Co (Fm-3m), (110) surface, 6.1 Å film | GGA-PBEsol | average DOS within approximately ±0.2 eV of the Fermi level 1.198 states/eV per atom | degree of spin polarisation around E_F -74.26 % | largest atomic spin magnetic moment 1.815 μB
monoclinic SnGe2N4(0 1 0) (No. 11), 6.4 Å thin film | GGA-PBEsol | E_vac − E_CBM 5.48 eV
trigonal HfZrTiN3 (No. 156), W_Ti defect, substituted fraction x = 1/4 | GGA-PBEsol | substitution energy E_sub 3.33 eV
rhombohedral Li5Sn2(0001) (No. 166), 19.8 Å thin film | GGA-PBE | surface energy per unit area 0.70 J m-2
rhombohedral Hf2Zr2C3N (No. 160) | GGA-PBE | average DOS within approximately ±0.4 eV of the Fermi level 0.163 states/eV per atom
W3Ge2Si4 (C2/m), (010) surface, 6.8 Å film | SCAN | average DOS within approximately ±0.2 eV of the Fermi level 0.668 states/eV per atom
trigonal ordered In0.5Ga0.5S0.5Se0.5 (No. 156), freestanding sheet, 1 ML | HSE06@PBE | theoretical band gap 2.17 eV
SnGeO4 (P-421m), (001) surface, 12.2 Å film | AM05 | vacuum work function 5.71 eV
wurtzite copper(I) chloride(10-10), 13.2 Å thin film | GGA-PBE | ionization potential (IP) 5.36 eV
TaNb2N3 (P-6m2), (11-20) surface, 4.4 Å film | GGA-PBEsol | average DOS within approximately ±0.2 eV of the Fermi level 0.860 states/eV per atom
CsRbO2 (Imm2), (100) surface, 8.4 Å film | GGA-PBEsol | E_vac − E_CBM 0.97 eV
InGaSb2 (Cm), (010) surface, 5.7 Å film | GGA-PBEsol | nearest-neighbor distance averaged over all atoms 2.950 Å | geometric slab thickness excluding atomic radii 3.607 Å | minimum distance between any two atoms 2.884 Å
MnS (R-3m) | GGA-PBEsol | largest atomic spin magnetic moment 3.974 μB [lab value: MnS (α, Fm-3m): ordered moment = 5 μB (for Mn, 4.2 K)]
hexagonal LuYIr6B3C (No. 187) | GGA-PBE (remark: doubtful: the cell and its end members may not have kept one structure) | mixing enthalpy with respect to P6/mmm LuYIr6B4 and P6/mmm LuYIr6C4 -6.035 meV atom⁻¹
orthorhombic ordered Ba0.5Sr0.25Ca0.25TiO3 (No. 44) | GGA-PBE (remark: doubtful: it includes the strain energy of another functional's geometry) | formation energy -3.05 eV per atom
orthorhombic Bi2Se3 (bismuth selenide) (No. 62), (1 0 0) slab, 11.7 Å thin film | DFT-LDA (remark: doubtful: it includes the strain energy of another functional's geometry) | surface energy per unit area 0.23 J m-2
monoclinic ordered W0.75Mo0.25Se1.5Te0.5 (No. 6), Te_Se (q = 0) defect (site 4 of 6), 24 atoms/cell | PBE+D3(BJ) | mean outward displacement of first-shell atoms from the defect site 0.034 Å | maximum change in position of a host atom 0.035 Å
CaB6 (Pm-3m) | r2SCAN meta-GGA | theoretical gap between the highest occupied and lowest unoccupied levels 0.000 eV
monoclinic Nb3Mo4 (No. 12) | GGA-PBE | volume per atom 16.7 Å³ per atom
orthorhombic Zr2TiSnN4Cl4 (No. 42), freestanding sheet, 1 ML | PBE+D3(BJ) | E_vac − E_CBM 5.22 eV
monoclinic Sc4In3N7 (No. 12), Cd_In defect (site 1 of 2), substituted fraction x = 1/6 | r²SCAN+D3(BJ)-ATM | substitution energy E_sub 1.93 eV
scotlandite (lead sulfite), (0 1 0) slab, 10.6 Å thin film | SCAN | ionization potential (IP) 6.46 eV
tetragonal HfWSn2Si4O16 (No. 115), Hf_Si (q = 0) defect (site 2 of 3), 24-site supercell, all Δμ = 0 relative to the elemental phases | PET-OMAD-S (machine-learned potential) | formation enthalpy -0.36 eV
rhombohedral ordered ZnSe0.5Te0.5 (No. 160) | HSE06 hybrid DFT | theoretical band gap 1.52 eV [lab value: ZnSe0.5Te0.5 (alloy, F-43m): band gap = 2.3 eV]